Computed values

compound  symmetry  functional  remark  E_mix (ref. TaSe2 and TaS2, both R3m) [meV atom⁻¹]
TaSeS  Pm  vdW-DF-cx  doubtful: it includes the strain energy of another functional's geometry  -2.322